In the lab, Ga0.2Al0.8Sb (alloy, F-43m) shows a band gap of 1.49 eV (300 K, cast ingot, p-type 8.6e17 to 2.8e18 cm-3, optical). With HSE, we obtain for ordered Ga0.2Al0.8Sb in R3m, rhombohedral a theoretical band-gap energy of 1.34 eV.